Computed values

When CaAg2GeS4 in I222 (+1.5% uniaxial strain along [100], other dimensions held) is calculated with r2SCAN+D3(BJ), the theoretical direct band gap is 0.922 eV.

We ran r2SCAN on the V-Ir compound V₈Ir in I4/mmm, #139 (remark: without LO-TO splitting) and found that its highest Γ-point phonon frequency is 345 cm^-1.

When the Ti-Rh-Co-Al compound Ti₃Rh₂CoAl₃ in P6̄2m, #189 is calculated with MACE-MPA-0 (machine-learned potential), the modulus of rigidity (Hill average) is 61.85 GPa, the Hill-averaged Young's modulus is 164.3 GPa, the stiffness matrix element C11 is 253.5 GPa, the stiffness matrix element C12 is 138.7 GPa, the stiffness matrix element C13 is 119.5 GPa and the stiffness matrix element C33 is 195.3 GPa.

When the Mo-Ni compound MoNi₃ in P6₃/mmc, #194 is calculated with SevenNet-0 (machine-learned potential), the stiffness matrix element C44 is 49.29 GPa, the Poisson's ratio (Voigt–Reuss–Hill average) is 0.371, the longitudinal sound velocity v_l (polycrystalline) is 5.519 km/s, the transverse acoustic velocity v_T in polycrystalline form is 2.498 km/s and the Debye temperature (elastic) is 367.6 K.

When In8NP7 in P-4m2 is calculated with evGW0@r2SCAN, the theoretical E_gap is 0.4 eV.

We ran vdW-DF on NaBiTi2O6 in Pmm2 and found that its electron band mass is 1.58 mₑ.

When Ag₂ZnSiO₄ in I4̄, #82 is calculated with r2SCAN, the cell parameter a is 4.997 Å, the length of lattice vector c is 8.269 Å, the theoretical density is 6.002 g cm⁻³ and the average distance from each atom to its closest neighbor is 1.862 Å.

When HfVSnS₆ (hafnium vanadium tin sulfide) in R3, #146 is calculated with vdW-DF2, the mean density of states in a window of roughly ±0.2 eV centred on E_F is 0.317 states/eV per atom.

When HgPb₂I₄ (mercury lead iodide) in C2/m, #12 is calculated with PBEsol, the atomic volume is 47 A^3/atom.

When ZrSc2Pt3Pd3In3 in Imm2 (+1% biaxial strain in the (100) plane) is calculated with HISS, the mean density of states in a window of roughly ±0.4 eV centred on E_F is 0.379 states/eV per atom, the elastic strain energy is 2.512 meV atom⁻¹ and the mean in-plane normal stress in the tension-positive convention is 2.278 GPa.

We ran rigid-ion Morse (force field) on hexagonal delafossite ScCuO₂ (-3% uniaxial deformation along [11̄00], cell otherwise fixed) and found that its elastic strain energy is 8.454 meV atom⁻¹ and its stress along the uniaxial loading direction (positive for tension) is -7.235 GPa.

When TiAl3-type Pd₃In ((110) plane strained biaxially by +1%) is calculated with HSE06 (remark: without LO-TO splitting), the highest Γ-point phonon frequency is 195 cm^-1.

When MAX-phase V₂GaN is calculated with r2SCAN, the phonon-induced electrical resistivity parallel to the basal plane at 300 K is 26.04 μΩ-cm, the phonon-limited electrical resistivity ρ_c at 300 K is 80.56 μΩ-cm, the electron-phonon coupling parameter is 0.644 and the electron mean free path λ (300 K) is 3.117 nm.

We ran LAK on ScTaO4 in P21/c (remark: doubtful: it includes the strain energy of another functional's geometry) and found that its enthalpy of formation is -3.6 eV/atom.

We ran r2SCAN on MgHgS2 in P3m1 (+0.75% uniaxial strain along [1-100]) (remark: without LO-TO splitting) and found that its highest Γ-point phonon frequency is 359 cm^-1.

We ran r2SCAN on LiGaSe₂ (lithium gallium selenide) in P4̄m2, #115 and found that its electron band mass is 0.19 mₑ.

When YGaF₆ (yttrium gallium fluoride) in Fm3̄m, #225 is calculated with LDA, the electron band mass is 0.59 mₑ.

We ran MACE-MPA-0 (machine-learned potential) on RbZnSbI₆ in P312, #149 and found that its modulus of rigidity (Hill average) is 2.93 GPa, its Hill-averaged Young's modulus is 7.91 GPa, its stiffness matrix element C11 is 19.61 GPa, its stiffness matrix element C12 is 10.40 GPa, its stiffness matrix element C13 is 5.72 GPa and its stiffness matrix element C33 is 7.45 GPa.

When Ca4TaNbN6 in C2 is calculated with HISS, the theoretical direct band gap is 2.858 eV and the harmonic mean of the directional hole effective masses is 0.823 mₑ.

When the Ti-Nb-Zn compound TiNbZn₂ in P4/mmm, #123 is calculated with r2SCAN+D3(BJ), the atomic volume is 15 A^3/atom.

We ran SCAN on V2Pd in P4/nmm (at 6 GPa) and found that its mean density of states in a window of roughly ±0.2 eV centred on E_F is 0.844 states/eV per atom.

We ran PBEsol+D3(BJ) on GaAl₂P₂As in P3m1, #156 (uniaxial strain ε = -1% along [112̄0]) and found that its elastic strain energy is 0.814 meV atom⁻¹ and its stress along the uniaxial loading direction (positive for tension) is -1.230 GPa.

When the V-Cr-W compound V₃CrW₂ in Amm2, #38 is calculated with HSE06, the mean density of states in a window of roughly ±0.4 eV centred on E_F is 0.734 states/eV per atom, the ω_max(Γ) of the simulation cell is 324.9 cm^-1 and the energy relative to the composition-weighted average of V₂W and Cr₂W in their I4/mmm forms is -31.79 meV atom⁻¹.

We ran PBEsol on Ba₂SrPbTeS₃ in Pm, #6 (remark: doubtful) and found that its electron band mass is 0.49 mₑ.